Formula; Symmetry; Case; Method; Remark; Result
otherwise bare Ge(001)-(2×1); -; "reaction Si2H5* → SiH(SiH3)* + H* (decomposition of an adsorbed fragment; the group's H moves to a surface Ge atom that is bonded to its site, and its Si atom bonds to a surface Ge atom that is bonded to its site) at neighbouring atoms of two dimers in one row (Ge-Si2H5 and Ge-H), surface cell area 2.56 nm²"; transition-state theory on HSE06-D3(BJ)//r2SCAN+rVV10; "r2SCAN+rVV10 missed its lab check on barriers; a state with two lone dangling bonds may have a lower, spin-polarized form"; "decadic logarithm of the kinetic constant in 1/s from the starting configuration of the reaction path at 300 °C 7.1; decadic logarithm of the kinetic constant in 1/s from the starting configuration of the reaction path at 400 °C 8.0; decadic logarithm of the kinetic constant in 1/s from the starting configuration of the reaction path at 500 °C 8.7"
α-quartz SiO2(0001) with 9.7 geminal silanols per nm², F-substituted at 6.3 OH sites per nm²; -; one impact of a neutral 50 eV Ar atom, incident along the normal, aimed at a point 0.1 Å from the highest Si atom, on a line that passes 1.10 Å from F 0.1 Å above the top and 1.50 Å from O 0.4 Å below the top, slab at 0 K, depths below the host's highest atom, negative above it; r2SCAN molecular dynamics; one trajectory, not a mean; "projectile depth after 0.8 fs -3.20 Å; projectile depth after 5 fs -2.55 Å; projectile depth after 9.2 fs -1.90 Å; projectile depth after 13.6 fs -1.26 Å; projectile depth after 18.6 fs -0.63 Å; projectile depth after 22.2 fs -0.30 Å"
GaP; F-43m; in shear on (111) along [11-2], other stresses relaxed; DFT-r2SCAN; -; ρv² of the slowest elastic wave under 31.5% shear strain 6.2 GPa
normal spinel MgAl2O4; -; substitutional lead on the magnesium site; G0W0@r2SCAN + r2SCAN relaxation energies; "spin-orbit coupling matters here, and is left out; the host's gap may be too narrow; not converged with the cell's size; not checked against measurements"; "charge-state transition level (+2/+1) referenced to the VBM 3.20 eV; charge-state transition level (+1/0) referenced to the VBM 3.96 eV"
SiC; P63mc; Nb on Si's site at the C core of the basal 30° Shockley partial, 4H polytype, Burgers vector 1/3⟨1-100⟩, line along ⟨11-20⟩, glide plane (0001), core structure: glide set, with its core atoms paired along the line, one defect per 12.3 Å of line; HSE06 on r2SCAN geometries; "the same calculation in r2SCAN missed its lab check in Si; the core shifts or is rebuilt, so it depends on the defects' spacing"; "binding energy to the dislocation (positive = attractive) at a Fermi level 0.46 eV above the VBM 0.79 eV; binding energy to the dislocation (positive = attractive) at a Fermi level 2.39 eV above the VBM 2.29 eV"
Ruddlesden-Popper phase Sr4Ti3O10 with 2 Sn substituted for Ti in a cell of 2 formula units; -; lowest-energy ordering found, stress-free, space group P21/c, RP reference cell with a ≤ b; DFT (LDA); "the same calculation in PBEsol on the r2SCAN+rVV10 structure missed its lab check; the Ruddlesden-Popper cell can't hold tilts that may lower it; functionals give different space groups"; "optical relative permittivity parallel to a 5.11; ε∞ along b 5.11; ε∞ along c 4.93"
diamond cubic Si; Fd-3m; Au on Si's site next to interstitial vanadium (V, which isn't a vacancy), net spin 1 μB at charge +1 and 2 μB at charge 0; DFT-HSE06; "may be a broken-symmetry spin state; other motions may carry the capture; such barriers missed their lab check, and real ones can be far lower"; activation barrier for capture of an electron at charge +1, Marcus model 1.96 eV
amorphous Ga2O3; -; "Ga atom (with a share of the trapped electrons; neighbours O at 1.86, 1.88 and 2.12 Å; nearest metal Ga at 2.37 Å; 1.75 Å from the defect) at an O vacancy with one H 3.0 Å away (charge -1; as H on metal; the missing O was bonded to 3 Ga; the metals nearest to the vacant site are Ga at 1.0 Å, Ga at 1.8 Å, Ga at 2.5 Å, Ga at 3.0 Å and Ga at 3.2 Å)"; LAK on r2SCAN geometries; "such values missed their lab check; a learned potential made the glass; metals trap two of the electrons; includes a lasting rearrangement of the glass"; "NQCC C_Q for Ga-71 -35.2 MHz; asymmetry parameter of the nuclear quadrupole interaction 0.85"
Al3Ir; P6_3/mmc; free-standing (0001) nanofilm (thickness 0.39 nm), 3 atomic layers thick, Al outermost and Al/Ir second on each side, 1.32 Å apart before relaxation, current in the [11-20] direction at 300 K; PBEsol + non-self-consistent spin-orbit coupling on rescaled r2SCAN geometries; "not checked against measurements; run without spin, though it may be magnetic"; "ballistic conductance per unit width at E − EF = -0.2 eV 2.31 G₀/nm; ballistic conductance per unit width at E − EF = -0.1 eV 2.49 G₀/nm; ballistic conductance per unit width at E − EF = +0.1 eV 4.38 G₀/nm; ballistic conductance per unit width at E − EF = +0.2 eV 4.11 G₀/nm"
Nb2O5 in non-crystalline form; -; reaction Nb-O + CH3OH → Nb-OCH3 + H-O of one molecule with one Nb-O bond, scission of a representative 2.05 Å bond, with 7 O around the attacked niobium and 2 Nb subtending 110° at the leaving oxygen; r2SCAN on r2SCAN+rVV10 geometries; "barely checked against measurements; a learned potential made the glass; other bonds change too; probably about 0.2 eV too low, to judge by coupled cluster on molecules; the search is unsure in glasses with a metal; the attacked bond doesn't fully break"; ETS (vs. free gas + empty glass) 1.29 eV
Ga3AlP4; P-43m; interstitial titanium atom, ordered phase of the alloy, optimal growth conditions for incorporation, Ti chemical potential -1.6 eV relative to its elemental reference; r2SCAN with HSE06 band edges; "a lower state may be missing; not checked against measurements"; "E_form at the VBM (q = +2) 1.39 eV; E_form at the VBM (q = +1) 2.07 eV; E_form at the VBM (q = 0) 4.04 eV; E_form at the VBM (q = -1) 6.33 eV; energy of defect formation with the Fermi level at the gap centre 3.21 eV"
Mn substituting for Ti at the (131) twin boundary in C54 TiSi2; -; 1.37 solute atoms per nm², with a the shortest axis and c the longest; DFT-r2SCAN; not checked against measurements; segregation energy relative to the equivalent site in bulk TiSi2 (negative if bound), most stable site -0.30 eV
Ir(111)/Pca2_1-Hf0.5Zr0.5O2(111)/Ir(111) junction in short circuit; -; 6 cation planes thick, ordered alloy, fcc Ir strained to fit the film, abrupt single-domain model, polarization counted from cubic fluorite, with 1 O removed for each outermost cation at its top interface, at the bottom electrode; PBEsol with a finer k-mesh on r2SCAN+rVV10 geometries; "the same calculation in r2SCAN+rVV10 missed its lab check; includes any change in the interface's bonding"; change in electron barrier height on polarisation reversal (pointing away from the electrode minus towards it) -0.16 eV
Cu; Fm-3m; free-standing (100) nanofilm (thickness 1.07 nm), thickness: 6 atomic layers, top-side adsorbate: ordered Cl at 7.8 atoms/nm², temperature: 300 K, transport direction: [001]; RPBE on rescaled r2SCAN geometries; not checked against measurements; "ballistic conductance per unit width 9.02 G₀/nm; ballistic electrical conductance divided by cross-section area 0.634 ×10¹⁵ S/m²; ballistic conductance per unit area normalised by its bulk value 0.603; (σ/τ)/(σ/τ)_bulk at equal constant τ 0.478; ballistic conductance normalized to the clean-film value in the same crystallographic direction 0.638"
ferroelectric Pca2_1 Hf0.5Zr0.5O2(001) film sandwiched between Ti-terminated TiN(111) electrodes under short-circuit conditions; -; 8 cation planes thick, ordered alloy, rock-salt TiN strained to fit the film, abrupt single-domain model, polarization counted from cubic fluorite, with Hf in place of all the outermost cations at its top interface, polarized toward the top interface; r2SCAN+rVV10; "not checked against measurements; the reference film became distorted at an interface"; Δ(E_CBM − EF) at the top interface relative to the stoichiometric termination 0.60 eV
amorphous In-Ga oxide (In:Ga = 1:5); -; "O atom (bonded to 3 Ga; 3.23 Å from the defect) at interstitial H (charge -1; as a hydroxyl; nearest metals In at 2.5 Å, Ga at 2.6 Å, Ga at 2.6 Å, In at 3.0 Å and Ga at 3.2 Å)"; HSE06 on r2SCAN geometries; "such values missed their lab check; a learned potential made the glass; metals trap two of the electrons, and in HSE06 such forms are almost never as stable as charge +1"; ¹⁷O NMR quadrupolar coupling parameter C_Q 5.96 MHz
hydroxylated monoclinic HfO2(001), with 7.6 bridging OH per nm², after adding 7.6 HF per nm²; -; one impact of a neutral 25 eV Ar atom, along the normal, straight-in line passing 1.80 Å from H (z = +0.1 Å) and 0.96 Å from F (z = −0.9 Å), z from the top, slab at 0 K; r2SCAN molecular dynamics; "not checked against measurements; a longer run might end differently; one trajectory, not a mean"; "number of lost slab bonds between the atoms that remain, after relaxing 10; number of new slab bonds among the atoms that stay, after relaxing 5"
pristine Ag(111); -; ordered monolayer of the thiol C11H22S (R-SH → RS* + ½ H2, R = undec-10-enyl), surface density 3.97 molecules per nm², 2 in each cell; r2SCAN+rVV10 on rev-vdW-DF2 geometries; not checked against measurements; work function Φ of the uncoated substrate 4.55 eV
hydroxylated anatase TiO2(001) slab with 4.7 terminally bound OH per nm² of surface; -; "surface Ti atom (bonded to 5 O, and to O of the adsorbate; 1.6 Å below the adsorbate-free surface's top heavy atom; Ti-O 1.69 to 2.60 Å, Ti-adsorbate O 2.02 Å) beside the adsorbed product of the step OH* + MeSO3H → O3SMe* + H2O, surface concentration Γ = 0.78 nm⁻²"; r2SCAN on r2SCAN+rVV10 geometries; "the real surface's full reconstruction is left out; the product may have lower forms"; "Q_Bader of Ti (ground state) 2.27 e; net Bader charge of the core-ionized titanium atom, core-hole charge included 2.09 e"
NbN; P-6m2; O trapped at a vacancy of N, O next to 6 Nb and 2 N, including the vacancy's formation, O taken from H2O with release of H2, removed N referred to the pure element; RPBE on rescaled r2SCAN geometries; not checked against measurements; "solution energy without ZPE correction 1.17 eV; ZPE-corrected solution energy (ZPE from r2SCAN) 0.96 eV"
a-InGaZnO (In:Ga:Zn = 1:4:1); -; "O atom (of a hydroxyl; neighbours Ga at 1.85 Å (which has 5 O), Zn at 1.94 Å (4 O); H at 0.989 Å; 0.99 Å from the defect) at an O vacancy holding two H (charge +2; as one H on metal and a hydroxyl; the missing O was bonded to 3 Ga and 1 Zn; nearest metals Ga at 1.8 Å, Ga at 2.0 Å, Ga at 2.4 Å, Zn at 2.7 Å and Ga at 3.5 Å)"; HSE06 ΔSCF on r2SCAN geometries; "a learned potential made the glass; without the cell's charged background, about 0.2 eV higher per unit of positive charge"; core-electron binding energy shift ΔCEBE of O 1s from the O mean in the defect-free film 0.87 eV
amorphous Ga-Zn oxide (Ga:Zn = 1:5); -; "Zn atom (bonded to 4 O; 3.75 Å from the defect) at interstitial H (charge -1; as a hydroxyl; nearest metals Zn at 2.3 Å, Zn at 2.3 Å, Ga at 2.4 Å, Zn at 2.4 Å and Zn at 2.6 Å)"; HSE06 on r2SCAN geometries; "such values missed their lab check; a learned potential made the glass; it may ionize in a larger cell; metals trap two of the electrons, and in HSE06 such forms are almost never as stable as charge +1; the sign means little, as η is near 1"; C_Q(⁶⁷Zn) -29.8 MHz
amorphous In-Ga-Zn oxide (In:Ga:Zn = 2:1:2); -; O atom (neighbours Zn at 1.96 Å (which has 4 O), Zn at 1.97 Å (5 O), In at 2.14 Å (5 O), In at 2.15 Å (6 O)), defect-free, quenched sample 7, 1 eV broadening, energy scale calibrated to ZnO's measured peak; r2SCAN with a full core hole; "not checked against measurements; a learned potential made the glass"; "cross section at the 1st of 4 maxima in the O K-edge NEXAFS spectrum 0.72 Mb; O K-edge XAS peak cross-section (peak 2 of 4) 1.05 Mb; O K-edge NEXAFS cross section at the 3rd of 4 maxima 0.87 Mb; O K-edge NEXAFS peak height (absolute cross section, 4th of 4 peaks) 0.43 Mb"
RhSi; Pnma; Re migration by the interstitial mechanism, axes b < a < c; DFT-r2SCAN; -; "Bader charge on Re in the most stable configuration -0.42 e; m_Re, lowest-energy state 0 μB; defect relaxation volume in the ground state 21.4 Å^3; shortest Re-Si distance in the lowest-energy state 2.42 Å; shortest Re-Rh distance in the lowest-energy state 2.63 Å"
hydroxylated α-Al2O3(0001) termination with 15.3 μ-OH/nm²; -; "surface O atom (bonded to 2 Al, and to Al of the adsorbate; level with the adsorbate-free surface's top heavy atom) beside the adsorbed product of the step O-AlMe(OiPr)* + H2O → O-Al(OH)(OiPr)* + CH4 (earlier: AlMe2(OiPr) monomer binds at O-H and loses Me as CH4), surface concentration Γ = 0.73 nm⁻²"; HSE06 ΔSCF on r2SCAN+rVV10 geometries; "its lab check passed, but had no case like this; the product may have lower forms"; "BE(O 1s) relative to E_vac of the surface prior to adsorption (single-line experimental calibration) 533.77 eV; XPS chemical shift of O 1s from the substrate component -0.39 eV"
palladium at the Σ11 (332)[1-10] symmetric tilt boundary of body-centered cubic Mo; -; solute concentration at the boundary of 1 atom/0.93 nm²; DFT-PBEsol; only its sign in r2SCAN was checked against measurements; ΔW_sep per solute atom (Rice-Wang), solute at the most stable site of either fracture surface, negative for embrittlement -0.31 eV
amorphous In-Ga-Zn oxide (In:Ga:Zn = 4:1:1); -; "O atom (bonded to 3 In and 1 Ga; 3.50 Å from the defect) at an O vacancy (charge +2; the missing O was bonded to 3 In and 2 Zn; nearest metals In at 2.3 Å, Zn at 2.5 Å, In at 2.5 Å, Zn at 2.5 Å and In at 2.6 Å)"; LAK on r2SCAN geometries; "such values missed their lab check; a learned potential made the glass; includes a lasting rearrangement of the glass"; ¹⁷O NMR quadrupolar coupling parameter C_Q -1.80 MHz
interstitial O in a non-crystalline In-Ga-Zn mixed oxide (In:Ga:Zn = 2:3:1 by moles of metal); -; where the defect of charge 0 is a peroxide species, first O coordinated to Ga at 1.97 Å and In at 2.33 and 2.57 Å, second to In at 2.28 and 2.43 Å; DD-PBE0; "a learned potential made the glass; not checked against measurements, and a related check on crystals missed; a single hole may be bound too weakly; one site in one model"; "charge-state transition level (0/-1) under the CBM 1.37 eV; charge-state transition level (-1/-2) under the CBM 1.90 eV; charge-state transition level (0/-1) referenced to the VBM 2.48 eV; charge-state transition level (-1/-2) referenced to the VBM 1.94 eV"
InGaZnO4 (amorphous, quench rate = 270 K/ps); -; "O atom (neighbours Zn at 1.99 Å (which has 3 O), Ga at 1.99 Å (5 O), Ga at 2.05 Å (5 O), In at 2.20 Å (6 O); 2.74 Å from the defect) at an O vacancy (charge 0; the missing O was bonded to 1 Ga and 2 Zn; nearest metals Ga at 1.5 Å, Zn at 1.7 Å, Zn at 1.9 Å, Ga at 2.7 Å and Ga at 2.7 Å), 1 eV line broadening, absolute energy scale set by the measured peak of ZnO"; r2SCAN with a full core hole; "such values missed their lab check; a learned potential made the glass; includes a lasting rearrangement of the glass"; "oxygen K-edge photoabsorption onset (defined by σ reaching 0.25 Mb) 532.70 eV; spectral centroid Ec of the oxygen K-edge absorption in the range 528 to 548 eV 538.27 eV; O K-edge NEXAFS peak position (1st of 4) 535.1 eV; O K-edge absorption peak energy (2nd of 4 peaks) 538.9 eV; O K-edge XAS peak energy E_peak (3rd of 4) 542.0 eV; E_peak (O K-edge XAS, peak 4 of 4) 545.2 eV"
polar orthorhombic (Pca21) Hf0.5Zr0.5O2 with Al on 6.25% of the cation sites and compensating vacancies on 1.56% of the O sites; -; (001) film at +1% biaxial strain, one quasi-random Hf15Zr15Al2O63 cell, uniform polarization reversal with the polar and spacer layers swapping roles; r2SCAN+rVV10; -; "transition-state cell volume normalized per cation site 33.88 Å^3; computed E_gap (at the transition state) 3.96 eV"
a-InGaZnO (In:Ga:Zn = 3:2:1); -; "In atom (with a share of the trapped electrons; neighbours O at 2.10, 2.16 and 2.29 Å; nearest metal In at 2.99 Å; 2.49 Å from the defect) at interstitial H (charge -1; as a hydroxyl; nearest metals In at 2.5 Å, In at 2.6 Å, Ga at 2.6 Å, In at 2.6 Å and In at 2.8 Å)"; HSE06 ΔSCF on r2SCAN geometries; "not checked against measurements; a learned potential made the glass; it may ionize in a larger cell; metals trap two of the electrons, and in HSE06 such forms are almost never as stable as charge +1; without the cell's charged background, about 0.2 eV higher per unit of positive charge"; core-electron binding energy shift ΔCEBE of In 3d from the In mean in the defect-free film -0.43 eV
interfacial Sc at coincident Mo(110)/Ru(0001); -; energetically most stable site, one solute per 1.05 nm², matched 15:16 in surface cells, 24.7° rotated, Ru at 3% and 0.9% strain; DFT-r2SCAN; an idealized interface, with no sites tried inside the Ru; "shortest Sc–Ru interatomic distance involving the solute 2.60 Å; shortest Sc–Mo interatomic distance involving the solute 2.78 Å; net Bader charge of the Sc solute 1.43 e; Voronoi volume VV of solute Sc 16.6 Å^3"